DFT results

compound & system & functional & remark & result \\
\hline
OH adsorbed on hydroxylated wurtzite ZnO(0001), with 5.6 bridging OH per nm² & not dissociated, surface concentration 0.92E14 cm-2 & r²SCAN+rVV10 & not checked against measurements; the program warned about an electronic state; a self-trapped state could be lower; the gap nearly closes, so it's sensitive to the cell and method; the slab has an unscreened polarization field; a bond of the surface opens & ΔE$_{ads}$ (negative means binding) -1.76 eV \\
SiCl3F adsorbed on Si-terminated HfSi(210) (axes b < c < a) & - & rev-vdW-DF2 & this method missed its lab check & binding energy to the surface (negative if bound) -0.61 eV; formation energy (gas-phase reference states: HF, SiH$_{4}$, HCl, H$_{2}$) -4.24 eV \\
XeF$_{2}$/Si(111):Cl, with each top-layer Si bonded to a single Cl & not dissociated, surface concentration 0.87E14 cm-2 & RPBE-D3//r²SCAN+rVV10 & not checked against measurements; at best metastable, as a reacted form is lower in r2SCAN+rVV10 & ΔE$_{ads}$ (negative means binding) -0.16 eV \\
adsorbed Co(CO)$_{3}$(NO) on CoAl(110) (mixed Al/Co termination, Al precoverage 14.3 nm⁻²) & supercell area of 0.91 nm² & r²SCAN+rVV10//rev-vdW-DF2 & the same calculation in rev-vdW-DF2 missed its lab check on clean surfaces; the surface itself rearranges; the layer rearranges into a lower form than its reference; an adsorbed state may be short-lived; the slab's lower magnetic state isn't used & binding energy to the surface (negative if bound) -3.17 eV; adsorption energy difference from the bare surface (positive if weaker) 0.03 eV \\
CH$_{3}$OH adsorbed on the Ir(111) surface precovered with 9.7 × 10^14 O atoms/cm² & supercell area of 1.03 nm² & rev-vdW-DF2 & this method missed its lab check on clean surfaces; the layer rearranges into a higher form than its reference, and a lower one may exist; the search may have missed a lower arrangement of the layer & binding energy to the surface (negative if bound) -0.61 eV; adsorption energy difference from the bare surface (positive if weaker) 0.09 eV \\
AlH$_{2}$(N(CH$_{3}$)$_{2}$) adsorption on Al-terminated Ni$_{2}$Al$_{3}$(10-11) & - & optB88-vdW//rev-vdW-DF2 & the same calculation in rev-vdW-DF2 missed its lab check & binding energy to the surface (negative if bound) -2.70 eV; E$_{form}$ using solid Al and CH$_{4}$, NH$_{3}$ and H$_{2}$ gases as references -0.55 eV \\
N$_{2}$H$_{4}$ on EtCp-precovered Ru(10-15) (1.8 EtCp/nm²) & supercell area of 1.69 nm² & RPBE//rev-vdW-DF2 & the same calculation in rev-vdW-DF2 missed its lab check on clean surfaces & binding energy to the surface (negative if bound) -0.48 eV \\
Sc(Me-amd)3 adsorbed on Al/Sc-terminated Al3Sc(111) precovered with 15.3 Al per nm² & 2.03 nm² cell, Me-amd: N,N'-dimethylacetamidinate & RPBE//rev-vdW-DF2 & the same calculation in rev-vdW-DF2 missed its lab check on clean surfaces; the surface itself rearranges; the layer rearranges into a higher form than its reference, and a lower one may exist & binding energy to the surface (negative if bound) -0.30 eV \\
XeF$_{2}$ adsorbed on the clean m-HfO$_{2}$(001) surface & not dissociated, surface concentration 0.95E14 cm-2 & r²SCAN+rVV10 & not checked against measurements; the surface is metastable, as it has a lower form; at best metastable, as a reacted form is lower in r2SCAN+rVV10 & ΔE$_{ads}$ (negative means binding) -0.94 eV \\
NiCp2 adsorbed on TiN(111), with a full layer of NH in the places of the next N & not dissociated, surface concentration 1.08E14 cm-2 & r²SCAN+rVV10 & not checked against measurements; an idealized termination & ΔE$_{ads}$ (negative means binding) -0.60 eV \\
CH$_{4}$ on GaN(0001) with F:top-Ga = 3:4 & not dissociated, surface concentration 0.95E14 cm-2 & RPBE-D3//r²SCAN+rVV10 & not checked against measurements; the slab has an unscreened polarization field; a bond of the surface opens & ΔE$_{ads}$ (negative means binding) -0.17 eV \\
atomic N adsorbed on bare Ge(111), with adatoms and rest atoms (2×2) & areal density of adsorbates: 0.60 nm⁻² & ωB97M-V//r²SCAN+rVV10 & the same calculation in r2SCAN+rVV10 missed its lab check; a bond of the surface opens & ΔE$_{ads}$ (negative means binding) -4.04 eV; energy of adsorption from half an isolated N$_{2}$ molecule 0.96 eV \\
SiCl$_{4}$ adsorbate on Si-terminated NbSi$_{2}$(10-12) bearing 9.1 Cl atoms nm⁻² & supercell area of 1.53 nm² & r²SCAN+rVV10//rev-vdW-DF2 & the same calculation in rev-vdW-DF2 missed its lab check on clean surfaces; the surface itself rearranges; the layer rearranges into a lower form than its reference; the layer has a lower arrangement that the search missed; the search may have missed a lower arrangement of the layer; may include a further rebuilding of the surface & binding energy to the surface (negative if bound) -0.39 eV; adsorption energy difference from the bare surface (positive if weaker) 0.02 eV \\
BH$_{3}$ adsorbed on the Mo(321) surface precovered with 6.3 × 10^14 I atoms/cm² & supercell area of 1.11 nm² & rev-vdW-DF2 & this method missed its lab check on clean surfaces & binding energy to the surface (negative if bound) -2.22 eV; adsorption energy difference from the bare surface (positive if weaker) 0.66 eV \\
Al(CH3CH(CH2)CH3)3 adsorbed on Al/Ni-terminated NiAl(110) precovered with 1.8 CH2CHCH2 per nm² & 1.64 nm² cell & r²SCAN+rVV10//rev-vdW-DF2 & the same calculation in rev-vdW-DF2 missed its lab check on clean surfaces & binding energy to the surface (negative if bound) -1.42 eV \\
SiH$_{2}$I$_{2}$ on Si/Ti-terminated Ti$_{5}$Si$_{3}$(0001) & - & r²SCAN+rVV10//rev-vdW-DF2 & the same calculation in rev-vdW-DF2 missed its lab check; run without spin, with rev-vdW-DF2's change with spin added; the program warned about an electronic state; an adsorbate has partly split; some starts fell apart, so it may be short-lived & binding energy to the surface (negative if bound) -3.21 eV; formation energy relative to HI(g), SiH$_{4}$(g) and H$_{2}$(g) -4.61 eV \\